Compound	System	Functional	off-centre shift of lanthanum relative to the lattice site [Å]
beta-SiC	La_Si, neutral, 1 unpaired electron	DFT (r2SCAN)	0.19